Calculated properties

AgHg2InS4 in I-42m, Zn substituting for Hg, 1 in 8 | hybrid DFT (HSE06) | calculated widest gap near the Fermi level: 1.039 eV | calculated gap between filled and empty levels: 1.039 eV